Computed values

| compound | case | functional | remark | solution energy (against a free In atom) [eV] |
|---|---|---|---|---|
| interstitial In in amorphous CaMgSi2O6 | charge 0, mean over cells' lowest sites | HSE06 on r2SCAN geometries | not checked against measurements; a learned potential made the glass | 0.54 |